InCuSiS4 (I-4)
functional: GGA-PBEsol
lowest ω_opt(Γ) (< 0 if imaginary): 83.79 1/cm
⟨ε_∞⟩: 7.226
direction-averaged lattice contribution to the thermal conductivity at 300 K: 7.396 W/(m·K)
basal-plane (⊥ c) lattice thermal conductivity at T = 300 K: 6.686 W/(m·K)
lattice thermal conductivity parallel to c (300 K): 8.817 W/(m·K)
directionally averaged lattice thermal conductivity at 300 K without isotope scattering: 7.433 W/(m·K)

ZnTiZr2 (P4_2/mmc)
functional: r2SCAN+SOC
DOS near E_F (about ±0.2 eV): 0.954 states/eV per atom

ZrTiTe4 (P2/m), +5.4% shear strain between [010] and [100]
functional: rVV10
remark: without LO-TO splitting
highest phonon wavenumber at q = 0 (without LO–TO splitting): 231 1/cm

In2AgAsSe2 (I-4m2)
functional: r²SCAN
lowest ω_opt(Γ) (< 0 if imaginary): 30.58 1/cm
direction-averaged lattice contribution to the thermal conductivity at 300 K: 1.692 W/(m·K)
basal-plane (⊥ c) lattice thermal conductivity at T = 300 K: 2.039 W/(m·K)
directionally averaged lattice thermal conductivity at 300 K without isotope scattering: 1.698 W/(m·K)